PBEsol+D3(BJ) predicts that Li₂TeCl₆ in P3̄1m, no. 162 has a reciprocal of the direction-averaged inverse hole effective mass of 3.092 m_e.
r²SCAN+rVV10 gives AlSiTe in R3̄m, no. 166 a reciprocal of the direction-averaged inverse hole effective mass of 0.345 m_e.
r2SCAN gives CaSn2Ge2O9 in C2 (remark: doubtful) a reciprocal of the direction-averaged inverse hole effective mass of 4.301 m_e.
rVV10 gives a 2D sheet of In₂SSe₂ in C2/m, no. 12 (2 layers) a reciprocal of the direction-averaged inverse hole effective mass of 1.754 m_e.